wurtzite GaN (P63mc), Mn on Ga's site, charge +2, 2 unpaired electrons / DFT-PBEsol (remark: from a small supercell, whose images affect the defect strongly) / distance between Mn and its 4 nearest N neighbours 1.81 Å / spring constant along the Mn–N axis for each of the 4 nearest N atoms 11.6 eV/Å²